First-principles data

formula; case; functional; remark; isotropic ⁶⁹Ga hyperfine coupling a [MHz]; axial ⁶⁹Ga hyperfine coupling b (A∥ = a + 2b) [MHz]
GaN; Be-Mg pair (Be(Ga)–Mg(Ga)), charge -1, spin 1/2, about C1 symmetry, nucleus: Ga with 4 N at 1.93 to 1.97 Å, 1.97 Å from the atom with the most spin; PBEsol on HSE06 geometries; the isotropic part lacks core polarization; -63.6; 2.12